Simulation summary

r2SCAN meta-GGA gives Fe2Co3Ge in P-3m1 a single-crystal elastic constant C11 of 368 GPa, a single-crystal elastic constant C12 of 129 GPa, a single-crystal elastic constant C13 of 105 GPa, a single-crystal elastic constant C33 of 383 GPa, a single-crystal elastic constant C44 of 94.4 GPa and a single-crystal elastic constant C14 of 32.4 GPa.

r2SCAN+rVV10 gives Cu2ZrSe3 in P2_1/m a single-crystal elastic constant C44 of 26.2 GPa, a single-crystal elastic constant C55 of 17.7 GPa, a single-crystal elastic constant C66 of 14.6 GPa, a single-crystal elastic constant C15 of 5.4 GPa, a single-crystal elastic constant C25 of 8.9 GPa and a single-crystal elastic constant C35 of 20.1 GPa.

r2SCAN meta-GGA gives PrNi2Ge2 in I4/mmm a single-crystal elastic constant C11 of 218 GPa, a single-crystal elastic constant C12 of 64.0 GPa, a single-crystal elastic constant C13 of 88.2 GPa, a single-crystal elastic constant C33 of 168 GPa, a single-crystal elastic constant C44 of 53.8 GPa and a single-crystal elastic constant C66 of 44.3 GPa.

r2SCAN meta-GGA gives Ti2TaNb3 in P-1 a single-crystal elastic constant C11 of 212 GPa, a single-crystal elastic constant C12 of 125 GPa, a single-crystal elastic constant C13 of 133 GPa, a single-crystal elastic constant C22 of 211 GPa, a single-crystal elastic constant C23 of 127 GPa and a single-crystal elastic constant C33 of 206 GPa.

r2SCAN meta-GGA gives Sc2CuZn16 in R3m a single-crystal elastic constant C11 of 177 GPa, a single-crystal elastic constant C12 of 68.8 GPa, a single-crystal elastic constant C13 of 56.2 GPa, a single-crystal elastic constant C33 of 189 GPa, a single-crystal elastic constant C44 of 53.3 GPa and a single-crystal elastic constant C14 of -5.1 GPa.

r2SCAN+rVV10 predicts that C15H17ClN2O in P-1 has a single-crystal elastic constant C11 of 21.6 GPa, a single-crystal elastic constant C12 of 6.4 GPa, a single-crystal elastic constant C13 of 7.2 GPa, a single-crystal elastic constant C22 of 32.3 GPa, a single-crystal elastic constant C23 of 12.9 GPa and a single-crystal elastic constant C33 of 38.0 GPa.

r2SCAN meta-GGA gives Ta3V3Pt2 in R32 a single-crystal elastic constant C11 of 368 GPa, a single-crystal elastic constant C12 of 147 GPa, a single-crystal elastic constant C13 of 161 GPa, a single-crystal elastic constant C33 of 338 GPa, a single-crystal elastic constant C44 of 129 GPa and a single-crystal elastic constant C14 of 31.8 GPa.

r2SCAN+rVV10 predicts that RbNa2AsS4 in I-42m has a single-crystal elastic constant C11 of 54.8 GPa, a single-crystal elastic constant C12 of 20.1 GPa, a single-crystal elastic constant C13 of 15.0 GPa, a single-crystal elastic constant C33 of 30.5 GPa, a single-crystal elastic constant C44 of 9.6 GPa and a single-crystal elastic constant C66 of 4.7 GPa.

r2SCAN meta-GGA gives VW2MnB4 in Pmm2 a single-crystal elastic constant C44 of 219 GPa, a single-crystal elastic constant C55 of 209 GPa and a single-crystal elastic constant C66 of 262 GPa.

r2SCAN meta-GGA predicts that Sr4Ca3 in Immm has a single-crystal elastic constant C11 of 22.0 GPa, a single-crystal elastic constant C12 of 10.8 GPa, a single-crystal elastic constant C13 of 11.8 GPa, a single-crystal elastic constant C22 of 15.6 GPa, a single-crystal elastic constant C23 of 15.7 GPa and a single-crystal elastic constant C33 of 17.1 GPa.

r2SCAN meta-GGA gives SrNb2S4 in Pbcm a single-crystal elastic constant C11 of 166 GPa, a single-crystal elastic constant C12 of 41.1 GPa, a single-crystal elastic constant C13 of 55.8 GPa, a single-crystal elastic constant C22 of 151 GPa, a single-crystal elastic constant C23 of 38.9 GPa and a single-crystal elastic constant C33 of 163 GPa.

r2SCAN meta-GGA predicts that Ca2VO4Cl in Pbcm has a single-crystal elastic constant C44 of 37.9 GPa, a single-crystal elastic constant C55 of 23.3 GPa and a single-crystal elastic constant C66 of 35.7 GPa.

r2SCAN+rVV10 gives MoO(P2O7) in C2/m a single-crystal elastic constant C44 of 71.8 GPa, a single-crystal elastic constant C55 of 43.8 GPa, a single-crystal elastic constant C66 of 26.4 GPa, a single-crystal elastic constant C15 of -14.9 GPa, a single-crystal elastic constant C25 of -21.5 GPa and a single-crystal elastic constant C35 of -44.9 GPa.

r2SCAN meta-GGA predicts that Rb2SrCeO4 in P2/m has a single-crystal elastic constant C44 of 28.9 GPa, a single-crystal elastic constant C55 of 23.1 GPa, a single-crystal elastic constant C66 of 48.0 GPa, a single-crystal elastic constant C15 of -0.4 GPa, a single-crystal elastic constant C25 of 4.4 GPa and a single-crystal elastic constant C35 of -1.0 GPa.

r2SCAN meta-GGA gives CrPd6Pt2 in P-1 a single-crystal elastic constant C45 of -12.4 GPa, a single-crystal elastic constant C46 of -1.9 GPa and a single-crystal elastic constant C56 of 10.7 GPa.

r2SCAN meta-GGA gives MgFe2Al9 in P6/mmm a single-crystal elastic constant C11 of 205 GPa, a single-crystal elastic constant C12 of 54.5 GPa, a single-crystal elastic constant C13 of 52.6 GPa, a single-crystal elastic constant C33 of 69.0 GPa and a single-crystal elastic constant C44 of 72.7 GPa.

r2SCAN meta-GGA predicts that α-barium hexafluorozirconate has a single-crystal elastic constant C46 of -2.2 GPa.

r2SCAN+rVV10 predicts that LaGeI in P-3m1 has a single-crystal elastic constant C11 of 56.9 GPa, a single-crystal elastic constant C12 of 34.5 GPa, a single-crystal elastic constant C13 of 12.0 GPa, a single-crystal elastic constant C33 of 36.5 GPa, a single-crystal elastic constant C44 of 10.9 GPa and a single-crystal elastic constant C14 of 4.9 GPa.

r2SCAN+rVV10 gives PdC6N4H8Cl2 in P-1 a single-crystal elastic constant C24 of -3.5 GPa, a single-crystal elastic constant C25 of -3.9 GPa, a single-crystal elastic constant C26 of -1.7 GPa, a single-crystal elastic constant C34 of 1.5 GPa, a single-crystal elastic constant C35 of 4.8 GPa and a single-crystal elastic constant C36 of 2.8 GPa.

r2SCAN+U predicts that GaMoO3 in C2/c has a single-crystal elastic constant C44 of 39.5 GPa, a single-crystal elastic constant C55 of 35.5 GPa, a single-crystal elastic constant C66 of 73.4 GPa, a single-crystal elastic constant C15 of 9.5 GPa, a single-crystal elastic constant C25 of -7.8 GPa and a single-crystal elastic constant C35 of 3.6 GPa.

r2SCAN+U predicts that CrVO4 in C2/m has a single-crystal elastic constant C46 of -0.9 GPa.

r2SCAN+rVV10 predicts that In3Bi in P4/mmm (remark: elastically unstable) has a single-crystal elastic constant C11 of 40.6 GPa, a single-crystal elastic constant C12 of 45.0 GPa, a single-crystal elastic constant C13 of 45.5 GPa, a single-crystal elastic constant C33 of 41.9 GPa, a single-crystal elastic constant C44 of 6.8 GPa and a single-crystal elastic constant C66 of 6.7 GPa.

r2SCAN meta-GGA gives YPd4Ga2Al in R-3m a single-crystal elastic constant C11 of 221 GPa, a single-crystal elastic constant C12 of 108 GPa, a single-crystal elastic constant C13 of 92.0 GPa, a single-crystal elastic constant C33 of 125 GPa, a single-crystal elastic constant C44 of 43.6 GPa and a single-crystal elastic constant C14 of -4.5 GPa.

r2SCAN+U gives CuCo(SO4)2 in P2_1/c a single-crystal elastic constant C46 of -1.2 GPa.